Compound, Theory, Remark, "Reaction energy relative to isolated adsorbed species, without coadsorbate interactions [eV]"
the reaction CH3N(CH2)CH3* → CH3N(CH)CH3* + H* on Ru(0001), optB88-vdW//rev-vdW-DF2, not checked against measurements, -0.21